Q: What does DFT-PBEsol give for Ga6InAlN8 in P-42m (+0.5% biaxial strain in the (001) plane)?
A: The energy relative to the unstrained cell is 0.386 meV/atom and the mean in-plane stress, positive in tension is 1.164 GPa.

Task: estimate the DFT-PBEsol result for AgLi3H8N4 in I-4 (-1.5% isotropic strain within the (001) plane).
Answer: energy relative to the unstrained cell 0.957 meV/atom and mean in-plane stress, positive in tension -0.892 GPa

Task: estimate the DFT (LDA) result for ordered Sn0.5Ge0.5Se0.5Te0.5 in Pmc21 (+2% isotropic strain within the (100) plane).
Answer: energy relative to the unstrained cell 3.441 meV/atom and mean in-plane stress, positive in tension 0.990 GPa

Q: What does PET-MAD-S 1.6 (machine-learned potential) give for 8H-zinc sulfide (-1% isotropic strain within the (10-10) plane)?
A: The energy relative to the unstrained cell is 1.577 meV/atom and the mean in-plane stress, positive in tension is -1.329 GPa.

Task: estimate the DFT-PBE result for silver orthoborate in R-3c (+1.5% biaxial strain parallel to (0001), zero out-of-plane strain).
Answer: energy relative to the unstrained cell 3.745 meV/atom and mean in-plane stress, positive in tension 2.996 GPa

Q: What does GFN1-xTB (tight binding) give for ordered In0.5Ga1.5O3 in Cm (-1% isotropic strain within the (010) plane)?
A: The energy relative to the unstrained cell is 1.714 meV/atom and the mean in-plane stress, positive in tension is -2.345 GPa.

Q: What does PBE+D3(BJ) give for β-tridymite silica (-3% biaxial strain parallel to (11-20), zero out-of-plane strain)?
A: The energy relative to the unstrained cell is 32.17 meV/atom and the mean in-plane stress, positive in tension is -10.48 GPa.

Task: estimate the DFT-PBEsol result for InGaAl2P4 in P3m1 (+3% biaxial strain in the (0001) plane).
Answer: energy relative to the unstrained cell 19.67 meV/atom and mean in-plane stress, positive in tension 4.715 GPa

Q: What does GFN1-xTB (tight binding) give for Sn4Ge7Si in P3m1 (strained +1.5% in shear between [0001] and [11-20])?
A: The energy relative to the unstrained cell is 0.331 meV/atom and the shear stress is 0.266 GPa.

Q: What does Stillinger-Weber (force field) give for a free-standing 2D crystal of WMo2S6 (in-plane strain: +2.4%, biaxial)?
A: The energy relative to the unstrained cell is 13.31 meV/atom and the mean in-plane stress, positive in tension is 2.971 N/m.

Q: What does PET-MAD-S 1.6 (machine-learned potential) give for PbSnS2 in Cm (-1.5% isotropic strain within the (010) plane)?
A: The energy relative to the unstrained cell is 2.808 meV/atom and the mean in-plane stress, positive in tension is -1.228 GPa.

Task: estimate the DFT-PBEsol result for ordered InGa0.5Al0.5O3 in R3 (+1% isotropic strain within the (11-20) plane).
Answer: energy relative to the unstrained cell 1.882 meV/atom and mean in-plane stress, positive in tension 3.014 GPa